Calculated properties

GGA-PBEsol gives ordered In0.75Ga0.25P (space group Amm2, #38) (ordered, space group Amm2) a volume per atom of 24.0 Å³ per atom.
PBE+U gives Sr3MnGe5O14 (space group P321, #150) a unit-cell edge length a of 8.385 Å and a c-axis length of 5.292 Å.
AM05 gives IrCoNiSi6 (space group I4mm, #107) ((001) in-plane biaxial strain of +3%) a mean density of states in a window of roughly ±0.2 eV centred on EF of 0.289 states/eV per atom.
r²SCAN gives Ba2CaZr3O9 (space group P-3m1, #164) a ΔHf of -3.53 eV atom⁻¹.
GGA-PBE predicts that CoPt3Ge4 (space group Pm, #6) ((001) in-plane biaxial strain of +1.5%) has a volume per atom of 16.1 Å³ per atom.
WC predicts that Ba3ZrTi2O9 (space group P4/mmm) (-3.6% biaxial strain in the (001) plane) has an effective mass of electrons of 0.56 m_e.
PET-OMAD-S (machine-learned potential) predicts that fluorite magnesium difluoride has a lowest optical-branch frequency at the BZ center (negative for an imaginary mode) of 255.8 cm⁻¹.
Experimentally, HgS (P3221) has a band gap of 2.0 eV (red form). PBE0 predicts that HgS (space group P3221) has a calculated bandgap of 3.51 eV.
GGA-PBEsol predicts that ordered In0.5Ga0.5N (space group Pmc2_1, #26) has a unit-cell edge length a of 3.339 Å, a lattice parameter b of 5.844 Å, a c-axis length of 5.450 Å, a D_calc of 6.638 g cm⁻³, a mean nearest-neighbour distance of 1.998 Å and a shortest N nearest-neighbour distance of 1.940 Å.
GGA-PBEsol predicts that WTiSi2 (space group Pmc2_1, #26) (-1.5% strain applied along the [010] axis) has a mean density of states in a window of roughly ±0.2 eV centred on EF of 0.701 states/eV per atom, an E(ε) − E(0) of 3.905 meV atom⁻¹ and an applied uniaxial stress (σ > 0 for tension) of -5.848 GPa.
PET-OMAD-S+D3(BJ) (machine-learned potential) predicts that CsBa2AsBr2 (space group P-6m2, #187) ((0001) in-plane biaxial strain of -0.75%) has an E(ε) − E(0) of 0.653 meV atom⁻¹ and a mean biaxial stress (tension positive) of -0.366 GPa.
PBE+D3(BJ) predicts that YPbPI2 (space group P-6m2, #187) (P = 2 GPa) has a directionally averaged hole effective mass (harmonic mean) of 0.571 m_e.
r²SCAN predicts that Ge4SnSiN8 (space group R3m, #160) ((0001) in-plane biaxial strain of +1%) has a directionally averaged hole effective mass (harmonic mean) of 0.754 m_e, an E(ε) − E(0) of 3.761 meV atom⁻¹ and a mean biaxial stress (tension positive) of 5.815 GPa.
PBE+D3(BJ) gives chalcopyrite CdSnSb2 ((001) in-plane biaxial strain of +1.5%) a volume per atom of 35.0 Å³ per atom.
r²SCAN gives YNi2Si2 (space group I4/mmm, #139) a mean density of states in a window of roughly ±0.2 eV centred on EF of 0.572 states/eV per atom.
PBEsol+SOC predicts that W2NbMoGe2Si6 (space group Pm, #6) has a mean density of states in a window of roughly ±0.4 eV centred on EF of 0.236 states/eV per atom.